Compound & Space group & Theory & Heat of formation [eV/atom] & lab value \\
\hline
La2O3 & Cmc21 & DFT (r2SCAN) & -3.58 & La2O3 (A-type, P-3m1): formation enthalpy = -1793.7 kJ/mol (298 K) \\